Computed values

r2SCAN+rVV10 gives the band of the symmetric C-H stretch of CH3 bonded to N (2 modes per cell) at the reacting site before the step (O)2Hf(NEtMe)2* + H2O → (O)2Hf(NEtMe)(OH)* + HNEtMe (earlier: Hf(NEtMe)4 binds at O-H and loses NEtMe as HNEtMe, then the grafted group loses NEtMe as HNEtMe to another O-H) on amorphous SiO2 with 4.1 OH per nm² (1.5 nm² cell) (remark: such values missed their lab check in r2SCAN+rVV10; one small patch, and a learned potential made the glass) a harmonic frequency ω of the band's lowest-frequency mode of 2942 cm-1, a max. harmonic freq. in the band of 2962 cm-1, a harmonic wavenumber for polarization perpendicular to the surface of 2942 cm-1 and a harmonic frequency ω as probed by a surface-parallel IR field of 2961 cm-1.